Calculated properties

| Crystal | Symmetry | Case | Functional | Result |
|---|---|---|---|---|
| InNi2PdSb(11-20) surface | P3m1, #156 | film thickness 8.4 Å | PET-OMat-S (machine-learned potential) | surface energy 1.0 J/m² |
| MgMoO4 | C2/c, #15 | sheet, thickness of 2 layers | MGGAC | electron affinity 4.9 eV |
| Zr5Ti3N8 | P4/mmm | Nb substituting for Zr (site 3 of 3), 5% Nb | LDA | density of states within about 0.4 eV of the Fermi level 0.389 states/eV per atom |
| AgAu2Mg4Rh(11-20) surface | R-3m, #166 | film thickness 11.3 Å | r²SCAN | work function 4.1 eV |